First-principles data

crystal  case  functional  remark  ΔE_mix vs. isostructural 2D BN and 2D AlN [meV per atom]
AlBN2  nanosheet  PET-OMat-S (machine-learned potential)  doubtful: the cell and its end members may not have kept one structure  268.2
AlB3N4  nanosheet  PBE  doubtful: the cell and its end members may not have kept one structure  267.3
AlB2N3  sheet  r2SCAN  doubtful: the cell and its end members may not have kept one structure  130.2